Simulation summary

unimolecular rate theory on ωB97M-V//PBE0-D3(BJ) run on gaseous Rh(hfac)(CO)2, 10 Pa in 100 Pa of N2, hfac: hexafluoroacetylacetonate (remark: this method missed its lab check on main-group rates) finished: lg(k_upper / s⁻¹) at 100 °C, one-step unimolecular decomposition, sum over channels = -9.6, lg(k_upper / s⁻¹) at 200 °C, one-step unimolecular decomposition, sum over channels = -3.6, lg(k_upper / s⁻¹) at 300 °C, one-step unimolecular decomposition, sum over channels = 0.2, lg(k_upper / s⁻¹) at 400 °C, one-step unimolecular decomposition, sum over channels = 2.9, temperature giving an upper bound of 0.01 s⁻¹ on the total first-order rate constant for one-step unimolecular decomposition = 240 °C
RPBE//r²SCAN+rVV10 run on bare Ru(0001), reaction Ti(NMe2)4 → C8H23N4Ti* + H* (by C-H scission; Ti(NMe2)4 = tetrakis(dimethylamido)titanium), 1.01 nm² cell (remark: r2SCAN+rVV10 missed its lab check on barriers; crowded by its periodic images) finished: Ea from the adsorbed state = 0.45 eV, ΔE‡ relative to the separated reactants = 1.00 eV
LAK on r²SCAN geometries run on In-Ga-O in the amorphous phase (In:Ga at. ratio 1:5), O atom (neighbours Ga at 1.89 Å (which has 5 O), Ga at 2.00 Å (6 O), In at 2.12 Å (4 O), Ga at 2.25 Å (6 O); 4.35 Å from the defect) at an O vacancy holding one H (charge 0; as H on metal; the missing O was bonded to 3 Ga; nearest metals Ga at 1.8 Å, Ga at 1.9 Å, Ga at 2.2 Å, Ga at 3.3 Å and In at 3.9 Å) (remark: a learned potential made the glass; the structure isn't a minimum in HSE06; this form is never the stable one in HSE06) finished: atomic s spin population ρs in the PAW sphere = 0.010 electrons, atomic p spin population (PAW sphere) = 0.093 electrons
HSE06-D3//r²SCAN+rVV10 run on SiMe4 adsorbed on Si(111), with one H on each top Si atom, undissociated, 0.87 molecules/nm² (remark: not checked against measurements) finished: ΔE_ads (negative means binding) = -0.38 eV
HISS run on oxygen interstitial in a-InGaZnO4, site with a peroxide configuration at q = 0, O–Ga = 1.91 Å and O–In = 2.63 Å on one O, O–In = 2.17 and 2.24 Å on the other (remark: a learned potential made the glass; not checked against measurements, and a related check on crystals missed; a single hole may be bound too weakly; one site in one model; includes a lasting rearrangement of the glass; a lower form of another sort isn't counted) finished: (0/1−) charge transition level below the CBM = 1.01 eV, (1−/2−) charge transition level below the CBM = 2.15 eV, (0/1−) charge transition level above the VBM = 2.28 eV, (1−/2−) charge transition level above the VBM = 1.15 eV
transition-state theory on r²SCAN+rVV10 run on bare Mo(110), tetrakis(dimethylamido)titanium adsorbed, 1.12 nm² cell, gas at 10 Pa finished: log10 of the fractional coverage of physisorbed or chemisorbed intact molecules in equilibrium with the gas at 250 °C, not counting reactions = 0.0
transition-state theory on rev-vdW-DF2//r²SCAN+rVV10 run on clean cobalt (0001) surface, reaction Hf(NMe2)4 → C8H23HfN4* + H* (by C-H scission; Hf(NMe2)4 = tetrakis(dimethylamido)hafnium) at a full inhibitor layer of aniline (bound by aniline → C6H6N* + ½ H2; 2.0 per nm²), lateral cell area 1.47 nm², under 10 Pa of gas (remark: not checked against measurements; an unconfirmed saddle; the inhibitors move aside, over an unknown barrier; with estimated vibrations) finished: kB T² d ln k/dT for the reaction from the adsorbed state at 250 °C = 0.69 eV, log10 k_fwd (k_fwd in s⁻¹, adsorbed reactant) at 250 °C = 3.3, log kb (base 10, backward reaction, s⁻¹) at 250 °C = 11.2, log10 of the reactive sticking probability at 250 °C = -7.6
HSE06-D3(BJ)//r²SCAN+rVV10 run on amorphous Si3N4 with surface densities of 4.3 NH2 and 4.3 NH per nm², reaction [C5H7O2]* + Mo(cht)(CO)3 → [C5H7O2]Mo(cht)(CO)2* + CO (Mo(cht)(CO)3 = tricarbonyl(cycloheptatriene)molybdenum) at a full inhibitor layer of acetylacetone (enol) (bound by Hacac + NH2* → C5H7O2* + NH3; 3.4 per nm²), 1.16 nm² periodic slab model (remark: not checked against measurements; its edge-sharing tetrahedra may be unusually reactive; one patch of a glass that a learned potential made; the slab has a lower form) finished: E(adsorbed products) − E(separated reactants) = 0.38 eV, overall reaction energy, separated reactants to separated products = 0.57 eV